Calculated properties

Compound; Space group; Case; Method; Remark; Result; experimental value
ordered La4N2S1.5Se1.5; Pm; biaxially strained by -2.25% in the (001) plane; DFT-PBEsol; -; cell volume per atom 23.7 Å^3/atom; -
ordered InTe0.5Se0.5; R3m; -; DFT (LDA); -; B_0 28 GPa; -
Pb2NbTiO6; P4mm; -; DFT-PBEsol; -; cell volume per atom 12.6 Å^3/atom; -
ordered Zr0.5Ti0.5N; C2/m; -; MACE-MPA-0 (machine-learned potential); -; formation energy -1.70 eV/atom; -
Sn2FeTaO6; Fm-3m; -; DFT-PBE; not the ground state; magnetization M 0.48 Bohr magnetons per atom; -
Hf3Se2S4; P-1; -; PBE+D3(BJ); doubtful; electron effective mass 0.49 m₀; -
Ga3V3N8; P-6; +0.8% uniaxial strain along [11-20]; DFT-r2SCAN; -; calculated E_g 0.19 eV; -
ordered SnS0.75Se0.25; Imm2; -; PET-MAD-S 1.6 (machine-learned potential); doubtful: it includes the strain energy of another functional's geometry; formation energy -0.46 eV/atom; -
KTiOTe; Pmm2; -1% biaxial strain in the (010) plane; DFT-PBE; -; magnetization M 0.27 Bohr magnetons per atom; -
TaWMo2Se8; P-6m2; biaxially strained by -0.5% in the (11-20) plane; DFT (LDA); -; N(E) within ~0.4 eV of E_F 0.202 states/eV per atom; -
rock-salt InN; Fm-3m; -; GFN1-xTB (tight binding); -; "longitudinal acoustic velocity (polycrystalline average) 5.416 km s⁻¹; transverse elastic wave velocity in the polycrystal 3.098 km s⁻¹; elastic-constant Debye temperature T_D 421.7 K"; InN (P63mc): Debye temperature 660 K (calorimetric, fit over narrow temperature range, heat capacity Debye fit)
GeSiO4; C2221; -; DFT-r2SCAN; -; lowest zone-center optical phonon frequency (negative if imaginary) 64.02 cm-1; -
Cu2As2O7; C2; -; DFT-PBE; not the ground state; "lattice parameter along the a axis 7.569 Å; length of lattice vector b 8.348 Å; cell parameter along the c axis 5.024 Å; crystal density 4.425 g cm⁻³; average nearest-neighbor distance 1.745 Å; angle β between the conventional lattice vectors a and c 113.2 deg"; Cu2As2O7 (monoclinic): density 4.67 g/cm³
cubic GeSe; -; -; DFT-PBE; -; "G_H 44.31 GPa; Young's modulus E in the Hill approximation 106.1 GPa; elastic tensor component C11 160.3 GPa; elastic tensor component C12 7.46 GPa; elastic tensor component C44 30.25 GPa; Poisson's ratio (Hill) 0.197"; -
tetragonal BaNi2As2; I4/mmm; -; DFT-r2SCAN; -; density of states at the Fermi energy 0.721 states/eV per atom; -
ordered In0.5Al0.5N; R3m; +1.6% [0001] uniaxial strain; PET-OMAD-S (machine-learned potential); -; cell volume per atom 13.0 Å^3/atom; -
BiTaC2; R3m; -; DFT (LDA); doubtful; m_h* (harmonic average over directions) 0.695 m₀; -
MgZn5S6; R3; -; DFT-PBEsol; -; m_h* (harmonic average over directions) 0.472 m₀; -
B2NP; P-6m2; at 6 GPa; GFN1-xTB (tight binding); doubtful: it relaxed to a cell whose proportions differ from the given one's by over 8%; cell volume per atom 10.5 Å^3/atom; -
Dy12Mn2Co3Pb; Immm; -; DFT-PBE; -; cell volume per atom 24.6 Å^3/atom; -
Pb2BiSbS6; C2/m; -; PET-OMat-S (machine-learned potential); -; cell volume per atom 26.5 Å^3/atom; -
BiAs6; C2/m; -; SCAN; -; calculated E_g 0.00 eV; -
10H-SiC; P3m1; +2% [0001] uniaxial strain; HSE06@PBE; -; calculated E_g 2.87 eV; unstrained SiC (6H, P63mc): band gap 3.0 eV (300 K)
Hf3Si3N8; Imm2; -; PW91; doubtful: it includes the strain energy of another functional's geometry; formation energy -1.26 eV/atom; -